We ran r2SCAN+rVV10 shifted to the HSE06 gap on C12H14N2O7S (P-1) and found that its refractive index at 589 nm (at 15° from a) is 1.55, its refractive index at 589 nm (at 23° from c) is 1.86 and its refractive index at 589 nm (at 26° from b) is 2.00.
We ran r2SCAN shifted to the HSE06 gap on monoclinic Eu6Mg7H26 (C2/m, no. 12) and found that its refractive index at 589 nm (at 10° from c) is 2.48, its refractive index at 589 nm (along b) is 2.51 and its refractive index at 589 nm (at 27° from a) is 2.54.
We ran r2SCAN shifted to the HSE06 gap on YRhF6 (R-3) and found that its refractive index at 589 nm (across c) is 1.58 and its refractive index at 589 nm (along c) is 1.59.
Measurements on CaSO4 (P6422) find a refractive index of 1.505 (γ, at 589 nm, in the basal plane) and a refractive index of 1.548 (γ, at 589 nm, along c). We ran r2SCAN shifted to the HSE06 gap on hexagonal CaSO4 (P6422, no. 181) and found that its refractive index at 589 nm (across c) is 1.55 and its refractive index at 589 nm (along c) is 1.59.
We ran r2SCAN shifted to the HSE06 gap on trigonal CsPbScF6 (P312, no. 149) and found that its refractive index at 589 nm (across c) is 1.54 and its refractive index at 589 nm (along c) is 1.50.
We ran r2SCAN+rVV10 shifted to the HSE06 gap on monoclinic KLiZrTe3 (P21/m, no. 11) and found that its refractive index at 589 nm (at 17° from a) is 3.01, its refractive index at 589 nm (along b) is 3.65 and its refractive index at 589 nm (at 35° from c) is 3.91.
When Ag2MgSiTe4 (I-42m) is calculated with r2SCAN+rVV10 shifted to the HSE06 gap, the refractive index at 589 nm (across c) is 3.12 and the refractive index at 589 nm (along c) is 3.46.
We ran r2SCAN shifted to the HSE06 gap on monoclinic AcAg2O4 (C2/c, no. 15) and found that its refractive index at 589 nm (along a) is 2.06, its refractive index at 589 nm (perpendicular to the ab plane) is 2.36 and its refractive index at 589 nm (along b) is 2.60.
We ran r2SCAN+rVV10 shifted to the HSE06 gap on triclinic C18H12N6NiS4 (P-1, no. 2) and found that its refractive index at 589 nm (at 36° from b) is 1.96, its refractive index at 589 nm (at 29° from c) is 2.39 and its refractive index at 589 nm (at 33° from a) is 3.02.
We ran r2SCAN shifted to the HSE06 gap on rhombohedral HgCd2NpO6 (R3, no. 146) and found that its refractive index at 589 nm (across c) is 2.36 and its refractive index at 589 nm (along c) is 2.33.
When monoclinic BaSnSiS4 (P21/m, no. 11) is calculated with r2SCAN+rVV10 shifted to the HSE06 gap, the refractive index at 589 nm (along b) is 2.65, the refractive index at 589 nm (at 15° from c) is 2.67 and the refractive index at 589 nm (at 37° from a) is 2.74.
When triclinic C12H8F3N3O (P-1, no. 2) is calculated with r2SCAN+rVV10 shifted to the HSE06 gap, the refractive index at 589 nm (at 27° from a) is 1.51, the refractive index at 589 nm (at 44° from c) is 1.93 and the refractive index at 589 nm (at 48° from c) is 2.09.
We ran r2SCAN+rVV10 shifted to the HSE06 gap on K2CeNpTe4 (P2/m) and found that its refractive index at 589 nm (perpendicular to the ab plane) is 2.44, its refractive index at 589 nm (along a) is 2.76 and its refractive index at 589 nm (along b) is 2.84.
When monoclinic Mg2TeO5 (C2/c, no. 15) is calculated with r2SCAN shifted to the HSE06 gap, the refractive index at 589 nm (at 30° from a) is 1.79, the refractive index at 589 nm (at 52° from c) is 1.81 and the refractive index at 589 nm (along b) is 1.85.
When La3SbO3 (C2/m) is calculated with r2SCAN shifted to the HSE06 gap, the refractive index at 589 nm (along b) is 2.28, the refractive index at 589 nm (at 12° from a) is 3.02 and the refractive index at 589 nm (at 40° from c) is 3.46.
When monoclinic SrBi4S7 (Cm, no. 8) is calculated with r2SCAN+rVV10 shifted to the HSE06 gap, the refractive index at 589 nm (at 50° from c) is 3.46, the refractive index at 589 nm (at 37° from a) is 3.71 and the refractive index at 589 nm (along b) is 3.84.
When C3H5N4NaO6 (P21/c) is calculated with r2SCAN+rVV10 shifted to the HSE06 gap, the refractive index at 589 nm (at 29° from a) is 1.46, the refractive index at 589 nm (along b) is 1.76 and the refractive index at 589 nm (at 33° from c) is 1.81.
When rhombohedral LaAgTeSe (R-3m, no. 166) is calculated with r2SCAN+rVV10 shifted to the HSE06 gap, the refractive index at 589 nm (across c) is 3.26 and the refractive index at 589 nm (along c) is 3.14.
When tetragonal RbAl(NH2)4 (P4/n, no. 85) is calculated with r2SCAN+rVV10 shifted to the HSE06 gap, the refractive index at 589 nm (across c) is 1.67 and the refractive index at 589 nm (along c) is 1.65.
When monoclinic Dy5Tc2O12 (C2/m, no. 12) is calculated with r2SCAN shifted to the HSE06 gap, the refractive index at 589 nm (at 5° from b) is 1.88, the refractive index at 589 nm (at 23° from c) is 2.10 and the refractive index at 589 nm (at 40° from a) is 2.25.
We ran r2SCAN+rVV10 shifted to the HSE06 gap on monoclinic SrGeSe3 (P21/c, no. 14) and found that its refractive index at 589 nm (at 3° from c) is 2.67, its refractive index at 589 nm (along b) is 2.68 and its refractive index at 589 nm (nearly perpendicular to the bc plane) is 4.63.
We ran r2SCAN+rVV10 shifted to the HSE06 gap on monoclinic C11H8N2S (P21, no. 4) and found that its refractive index at 589 nm (along b) is 1.69, its refractive index at 589 nm (at 9° from a) is 2.04 and its refractive index at 589 nm (nearly perpendicular to the ab plane) is 2.16.
When NaAtO2F2 (Cmcm) is calculated with r2SCAN shifted to the HSE06 gap with spin–orbit coupling, the refractive index at 589 nm (along a) is 1.74, the refractive index at 589 nm (along b) is 1.74 and the refractive index at 589 nm (along c) is 2.06.
When rhombohedral LiScIn4S8 (R3m, no. 160) is calculated with r2SCAN shifted to the HSE06 gap, the refractive index at 589 nm (across c) is 2.71 and the refractive index at 589 nm (along c) is 2.74.
We ran r2SCAN shifted to the HSE06 gap on monoclinic AgFe2S3 (P21/c, no. 14) and found that its refractive index at 589 nm (along b) is 3.14, its refractive index at 589 nm (at 60° from c) is 3.34 and its refractive index at 589 nm (at 29° from a) is 3.39.
We ran r2SCAN+rVV10 shifted to the HSE06 gap on triclinic C18H30CoN8O10 (P-1, no. 2) and found that its refractive index at 589 nm (at 14° from c) is 1.51, its refractive index at 589 nm (at 16° from b) is 1.72 and its refractive index at 589 nm (at 29° from a) is 1.98.
We ran r2SCAN+rVV10 shifted to the HSE06 gap on Rb2CdSnBr6 (R-3) and found that its refractive index at 589 nm (across c) is 2.21 and its refractive index at 589 nm (along c) is 2.15.
When Mg6ZnCoO8 (P4/mmm) is calculated with r2SCAN+U shifted to the HSE06 gap, the refractive index at 589 nm (across c) is 1.82 and the refractive index at 589 nm (along c) is 1.80.
When triclinic Ba2NiTe4O10Cl2 (P-1, no. 2) is calculated with r2SCAN+U shifted to the HSE06 gap, the refractive index at 589 nm (at 46° from c) is 1.89, the refractive index at 589 nm (at 30° from b) is 1.98 and the refractive index at 589 nm (at 45° from c) is 2.06.
We ran r2SCAN shifted to the HSE06 gap on monoclinic SrGe7N10 (Pc, no. 7) and found that its refractive index at 589 nm (at 31° from c) is 2.10, its refractive index at 589 nm (along b) is 2.12 and its refractive index at 589 nm (at 15° from a) is 2.13.
When monoclinic C19H15NOS2 (P21, no. 4) is calculated with r2SCAN+rVV10 shifted to the HSE06 gap, the refractive index at 589 nm (at 31° from a) is 1.78, the refractive index at 589 nm (along b) is 1.91 and the refractive index at 589 nm (at 12° from c) is 1.97.
We ran r2SCAN+rVV10 shifted to the HSE06 gap on triclinic C12H8N2NaO8P (P-1, no. 2) and found that its refractive index at 589 nm (at 7° from a) is 1.51, its refractive index at 589 nm (nearly perpendicular to the ab plane) is 1.94 and its refractive index at 589 nm (at 21° from b) is 2.28.